Ga5Al3N6As2 (P3m1), S substituting for As (next to 4 Ga), 1 in 6; r²SCAN+SOC; substitution energy E_sub -2.32 eV
CrMo2 (P-3m1); r2SCAN; a 4.315 angstrom; cell parameter along the c axis 2.667 angstrom; mass per unit volume 9.417 g/cm^3; average nearest-neighbor distance 2.642 angstrom; smallest interatomic separation 2.642 angstrom
Co4Ge6Sr (I-42m); HSE06 (remark: doubtful: it includes the strain energy of another functional's geometry); ΔHf -0.08 eV per atom
B2Li2SSe3 (C2); HSE06; mean interatomic distance between selenium and its 2 nearest neighbouring atoms 2.072 angstrom; mean interatomic distance between sulfur and its 2 nearest neighbouring atoms 1.922 angstrom
Ag6MgPd2 (C2/m), (001) slab, 18.0 Å slab; r²SCAN-L (remark: doubtful: it includes the strain energy of another functional's geometry); surface energy γ 1.03 J/m²
AsHfSbZr (P6_3mc), neutral Sb monovacancy (V_Sb), 32-atom simulation cell; r²SCAN+rVV10+SOC; N(E) within ~0.4 eV of EF 0.385 states/eV per atom
ClEuH (P4/nmm); PBEsol (remark: doubtful: the gap is so narrow that the bands may be crossed or inverted); calculated energy band gap 0.11 eV
β-InSe (P63/mmc), Sc substituting for Se, 1 in 16; r²SCAN+rVV10; a 4.009 angstrom; cell parameter along the c axis 16.59 angstrom; ⟨dNN⟩ (dopant site, 3-fold coordination) 2.839 angstrom; lattice volume change on a per-atom basis -2.835 %
Al2Mn2V3 (R-3m); PBEsol; a 4.148 angstrom; cell parameter along the c axis 17.59 angstrom; mass per unit volume 6.020 g/cm^3; average nearest-neighbor distance 2.379 angstrom; smallest interatomic separation 2.306 angstrom
Bi4S3Se3 (Pmc2_1), (110) slab, 7.8 Å slab; PET-OMAD-S (machine-learned potential); surface energy γ 0.40 J/m²
Be2Hg3Te10Zn5 (Pm); r2SCAN; hole eff. mass (directional harmonic avg.) 0.213 m_0; median optical excitation energy 4.438 eV; ΔH_mix relative to BeZn4Te5 (R3m) and BeHg4Te5 (R3m) 6.548 meV/atom
Hf2S4Se2Ta (P-3m1); optB86b-vdW; N(E) within ~0.4 eV of EF 0.273 states/eV per atom
BiGaSb2Se6, neutral Sb monovacancy (V_Sb) (5-fold site) in a sheet, relative to the pure elements, supercell of 20 atoms; PBEsol; E_form 1.29 eV
CSi5Sn2 (Pm); HSE06 (remark: doubtful: it includes the strain energy of another functional's geometry); ΔHf 0.35 eV per atom
C2NiTi4 (Cmcm), Fe substitutional on Ni (Fe_Ni), on 1 of 6 sublattice sites; r2SCAN; substitution energy E_sub 1.06 eV
O4Sc2Y (Cmcm); PBEsol; N(E) within ~0.4 eV of EF 0.252 states/eV per atom
1T-HfS2, Ba substitutional on Hf (Ba_Hf), on 1 of 9 sublattice sites; r²SCAN+rVV10; ⟨dNN⟩ (dopant site, 6-fold coordination) 3.139 angstrom; lattice volume change on a per-atom basis 4.646 %
PdSbSr, (11-20)-cut slab, roughly 9 angstroms thick, using the ordered phase's crystallographic axes, outermost antimony atoms replaced by arsenic; PBEsol; vacuum work function 3.65 eV
GeMo4Si2V (I4/mcm), (101) slab, 8.6 Å slab; HSEsol; N(E) within ~0.2 eV of EF 0.486 states/eV per atom
INaO6Pb2 (P2_1/c), Cl substitutional on O (Cl_O) (site 1 of 3), on 1 of 24 sublattice sites; HSE06 (remark: doubtful: a label or description may not fit the structure that was computed); average distance from the dopant site to its nearest neighbor 2.471 angstrom
In2Ni4Sr (I4/mcm), Al substitutional on In (Al_In), on 1 of 8 sublattice sites; HSEsol; N(E) within ~0.4 eV of EF 0.488 states/eV per atom
Ba2CdB2O6, (100) film, about 8 Å thick, with Pb for the outermost Ba; PBEsol; average nearest-neighbor distance 1.699 angstrom; vertical distance between the top and bottom atoms 7.923 angstrom; distance from a substituted site to the nearest host atom in the film 2.554 angstrom
AlBNP (R3m), neutral P monovacancy (V_P), 64-atom simulation cell; r²SCAN+D3(BJ); mean outward NN displacement Δr around the defect 0.142 angstrom; maximum host-atom displacement 0.144 angstrom
Ga5MoSc2 (I4mm), neutral Mo monovacancy (V_Mo), relative to the pure elements, supercell of 32 atoms; HSE06 (remark: doubtful: it includes the strain energy of another functional's geometry); E_form 1.00 eV